LAK ΔSCF on r²SCAN geometries predicts that an In atom (with a share of the trapped electrons; neighbours O at 2.22, 2.23 and 2.26 Å; H at 1.82 Å; nearest metal In at 2.84 Å; 1.82 Å from the defect) at an O vacancy with one H 2.5 Å away (charge -1; as H on metal; the missing O was bonded to 4 In; the metals nearest to the vacant site are In at 1.9 Å, In at 2.0 Å, In at 2.5 Å, In at 2.7 Å and Ga at 3.6 Å) in low-density amorphous InGaZnO4 (5.53 g/cm³) (remark: not checked against measurements; a learned potential made the glass; metals trap two of the electrons, and in HSE06 such forms are almost never as stable as charge +1; includes a lasting rearrangement of the glass; without the cell's charged background, about 0.2 eV higher per unit of positive charge) has a core-electron binding energy shift ΔCEBE of In 3d from the In mean in the defect-free film of -0.27 eV.